When tetragonal LiNiNbO$_4$ (P4$_3$22) is calculated with Boltzmann equation in r2SCAN+U, the κ$_C$/(κ$_P$ + κ$_C$) at T = 300 K (r2SCAN+U phonon BTE) is 12.00 % and the mean relative phonon linewidth at 300 K (BTE, r2SCAN+U) is 4.40 %. We ran Boltzmann equation in r2SCAN+U on CuMnO2 (C2/m) and found that its κ$_C$/(κ$_P$ + κ$_C$) at T = 300 K (r2SCAN+U phonon BTE) is 0.56 % and its mean relative phonon linewidth at 300 K (BTE, r2SCAN+U) is 1.93 %. We ran Boltzmann equation in r2SCAN+U on alpha-copper(II) orthovanadate and found that its κ$_C$/(κ$_P$ + κ$_C$) at T = 300 K (r2SCAN+U phonon BTE) is 14.58 % and its mean relative phonon linewidth at 300 K (BTE, r2SCAN+U) is 4.07 %. We ran Boltzmann equation in r2SCAN+U on monoclinic In$_2$V$_2$O$_7$ (C2/m) and found that its κ$_C$/(κ$_P$ + κ$_C$) at T = 300 K (r2SCAN+U phonon BTE) is 11.48 % and its mean relative phonon linewidth at 300 K (r2SCAN+U) is 3.7 %. When rhombohedral Zn$_3$In$_2$Te$_6$ (R3) is calculated with Boltzmann equation in r2SCAN+U, the κ$_C$/(κ$_P$ + κ$_C$) at T = 300 K (r2SCAN+U phonon BTE) is 2.30 %, the lattice thermal conductivity anisotropy κ$_{max}$/κ$_{min}$ at 300 K (r2SCAN+U, BTE) is 1.01, the smallest principal value of the lattice thermal conductivity tensor at 300 K from the Boltzmann transport equation with r²SCAN+U is 3.02 W/m-K, the mean relative phonon linewidth at 300 K (BTE, r2SCAN+U) is 1.56 % and the isotropically averaged lattice contribution to the thermal conductivity at 300 K (DFT+U, r2SCAN functional) is 3.00 W/m-K. We ran Boltzmann equation in r2SCAN+U on Na3NbO4 (Pmn21) and found that its κ$_C$/(κ$_P$ + κ$_C$) at T = 300 K (r2SCAN+U phonon BTE) is 6.23 %, its lattice thermal conductivity anisotropy κ$_{max}$/κ$_{min}$ at 300 K (r2SCAN+U, BTE) is 1.46, its smallest principal value of the lattice thermal conductivity tensor at 300 K from the Boltzmann transport equation with r²SCAN+U is 4.55 W/m-K, its mean relative phonon linewidth at 300 K (BTE, r2SCAN+U) is 2.26 % and its isotropically averaged lattice contribution to the thermal conductivity at 300 K (DFT+U, r2SCAN functional) is 5.81 W/m-K. We ran Boltzmann equation in r2SCAN+U on monoclinic CaNiSi$_2$O$_6$ (C2/c) and found that its κ$_C$/(κ$_P$ + κ$_C$) at T = 300 K (r2SCAN+U phonon BTE) is 7.00 % and its mean relative phonon linewidth at 300 K (BTE, r2SCAN+U) is 1.30 %. When orthorhombic LaMnGaO$_5$ (Pbam) is calculated with Boltzmann equation in r2SCAN+U, the κ$_C$/(κ$_P$ + κ$_C$) at T = 300 K (r2SCAN+U phonon BTE) is 3.29 % and the mean relative phonon linewidth at 300 K (r2SCAN+U) is 1.3 %.